First-principles data

formula	space group	case	method	result
(101)-oriented anatase-phase TiO$_{2}$ with HBr adsorbed on its previously bare surface at an areal density of 1.7 nm⁻²	-	1.16 nm² cell	rev-vdW-DF2//r²SCAN+rVV10	vacuum-level shift ΔE$_{vac}$ from the unmodified surface, with the slab-interior potential as reference 0.50 eV
θ-aluminum oxide	#12	-	DFT (r2SCAN)	upper edge of the phonon spectrum (190-site supercell, LO-TO splitting neglected) 955 cm-1